1. amorphous oxide of In and Ga in the atomic ratio 1:2, In atom (with a share of the trapped electrons; neighbours O at 2.09, 2.14 and 2.22 Å; nearest metal In at 2.83 Å; 1.82 Å from the defect) at an O vacancy holding one H (charge -1; as H on metal; the missing O was bonded to 2 In and 2 Ga; nearest metals In at 1.8 Å, Ga at 2.0 Å, In at 2.1 Å, Ga at 2.5 Å and Ga at 3.7 Å): LAK on r2SCAN geometries (remark: such values missed their lab check, which had only other elements; a learned potential made the glass; metals trap two of the electrons, and in HSE06 such forms are almost never as stable as charge +1) ¹¹⁵In C_Q -320 MHz, quadrupole asymmetry parameter η 0.82
2. amorphous oxide of In and Ga in the atomic ratio 2:1, In atom (bonded to 5 O; to 6 O without the defect; 1.78 Å from the defect) at an O vacancy (charge +2; the missing O was bonded to 3 In; nearest metals In at 1.8 Å, In at 2.1 Å, In at 2.5 Å, In at 3.3 Å and Ga at 3.3 Å): LAK on r2SCAN geometries (remark: such values missed their lab check, which had only other elements; a learned potential made the glass; includes a lasting rearrangement of the glass) ¹¹⁵In C_Q 115 MHz
3. amorphous oxide of In and Zn in the atomic ratio 5:1, In atom (bonded to 5 O; 2.34 Å from the defect) at an O vacancy (charge 0; the missing O was bonded to 3 In; nearest metals In at 2.3 Å, In at 2.3 Å, In at 2.4 Å, In at 2.8 Å and In at 3.2 Å): LAK on r2SCAN geometries (remark: such values missed their lab check, which had only other elements; a learned potential made the glass) ¹¹⁵In C_Q 180 MHz
4. amorphous oxide with a metal composition of In:Ga:Zn = 5:1:3, In atom (with a share of the trapped electrons; neighbours O at 2.10, 2.17, 2.21 and 2.33 Å; nearest metal In at 2.90 Å; 1.83 Å from the defect) at an O vacancy with one H 2.5 Å away (charge -1; as H on metal; the missing O was bonded to 3 In and 1 Zn; the metals nearest to the vacant site are In at 1.6 Å, In at 1.8 Å, Zn at 2.7 Å, In at 2.7 Å and In at 3.3 Å): r2SCAN meta-GGA (remark: such values missed their lab check, which had only other elements; a learned potential made the glass; metals trap two of the electrons, and in HSE06 such forms are almost never as stable as charge +1; the sign means little, as η is near 1) ¹¹⁵In C_Q -153 MHz, quadrupole asymmetry parameter η 0.95